Computed values

1. otherwise H-covered Si(110), band of the antisymmetric stretch of H bonded to Ge and Si (one mode per cell) at the reacting site after the step GeH3* → GeH* + H2(g) (at two bonded surface atoms (Si-GeH3 and Si-H)), 1.3 nm² cell: rev-vdW-DF2 (remark: the product may have lower forms) harmonic wavenumber 1466 cm-1
2. monoclinic hafnium dioxide (space group P2_1/c, monoclinic), scandium-on-hafnium substitution paired with interstitial hydrogen, charge 0, C1 symmetry, local vibrational mode: the 3rd highest of 3, a bend or wag of H across its bond to O: PBEsol at r²SCAN's lattice (remark: may lie within the host's longitudinal optical band) harmonic wavenumber 893 cm-1
3. GaN(10-10), with one NH2 on each top Ga and one H on each top N, band of the N-H stretch of weakly hydrogen-bonded NH bonded to three Ga (6 modes per cell), 1.0 nm² cell: rev-vdW-DF2 harmonic wavenumber (intensity-weighted mean) 3219 cm-1
4. alpha-quartz SiO2 (space group P3221), C on Si's site next to a vacancy of Si, charge 0, C1 symmetry, local vibrational mode: the 4th highest of 5, in a phonon gap: r2SCAN (remark: its lab check passed, but had no case like this; may depend on the cell's size and k-points; may lie within the host's longitudinal optical band) harmonic wavenumber 909 cm-1, harmonic wavenumber (¹³C in place of ¹²C at the defect's C) 905 cm-1, harmonic wavenumber (¹⁸O in place of ¹⁶O at the defect's O) 900 cm-1
5. 4H-carborundum (space group P6_3mc, hexagonal), interstitial boron, 4H polytype, charge +3, C3v symmetry, local vibrational mode: the highest of 2, in a phonon gap: PBEsol at r²SCAN's lattice (remark: its lab check passed, but had no case like this) harmonic wavenumber 652 cm-1
6. zinc-blende SiGe (space group F-43m), interstitial F next to interstitial H, an ordered alloy, charge 0, C3v symmetry, local vibrational mode: the highest of 5, mainly a stretch of Ge-H: r2SCAN (remark: rough, as the stretch pulls hard on its neighbours) harmonic wavenumber 1986 cm-1, harmonic wavenumber (64-site cell, one k-point) 1988 cm-1, harmonic wavenumber (D in place of the defect's H) 1410 cm-1
7. monoclinic ZrO2 (space group P21/c), Nb on Zr's site next to interstitial H, charge -1, C1 symmetry, local vibrational mode: the 3rd highest of 3: PBEsol at r²SCAN's lattice harmonic wavenumber 924 cm-1
8. beta-trisilicon tetranitride, aluminum-on-silicon substitution paired with a carbon-on-silicon substitution, charge 0, C1 symmetry, local vibrational mode: the 3rd highest of 3, mostly of atoms other than the defect's C, in a phonon gap: PBEsol at r²SCAN's lattice (remark: its lab check passed, but had no case like this; may lie within the host's longitudinal optical band) harmonic wavenumber 757 cm-1